Calculated properties

H-covered Si(001)-2×1 with unrebonded SB steps, reaction GeH2(g) + H* → GeH3* (insertion in a surface bond) at a surface Si atom at a step's edge, lateral cell area of 4.73 nm² by RPBE//r2SCAN+rVV10 (remark: not checked against measurements) -> ΔE_ads before reaction (negative if bound) -0.29 eV, energy of reaction, from isolated reactants to product -1.35 eV